First-principles data

## CrZr₃Se₆ (space group R3̄, no. 148)
PBEsol results
density of states N(E) averaged over approximately E_F ± 0.2 eV: 0.472 states/eV per atom
DOS spin polarization near E_F: 11.77 %
maximum site-projected spin moment: 2.681 μB

## FeCoPb (space group P63/mmc)
PET-OMat-S (machine-learned potential) results
cell volume per atom: 15 A^3/atom

## Zr2MgN (space group Cmcm)
PBEsol results
cell volume per atom: 17 A^3/atom

## TaB₂ (space group P6/mmm, no. 191), same cell size and shape as CrB₂
PBEsol results
density of states N(E) averaged over approximately E_F ± 0.2 eV: 0.206 states/eV per atom
mean Fermi speed: 11.99 10⁵ m/s
G_H: 405.9 GPa
Young's modulus E in the Hill approximation: 1014 GPa
elastic stiffness constant C11: 1143 GPa
elastic stiffness constant C12: 350.2 GPa

## SnBa₄Ge₃O₁₂ (space group P1, no. 1), (001)-plane biaxial strain: +2%, cell clamped out of plane
PBEsol results
conduction-band effective mass: 0.52 m_0

## B2 AlNi (space group Pm3̄m, no. 221)
r2SCAN results
cell length a: 2.862 angstrom
theoretical density: 6.067 g/cm^3
average distance from each atom to its closest neighbor: 2.479 angstrom
experiment: a = 2.881 Å (B2), density 5.96 g/cm³ (B2)

## BeCd₂Pb₂Se₅ (space group Cm, no. 8)
MACE-MPA-0 (machine-learned potential) results
cell volume per atom: 29 A^3/atom

## LuHI₂ (space group P6₃/mmc, no. 194)
vdW-DF results
computed energy band gap: 3.0 eV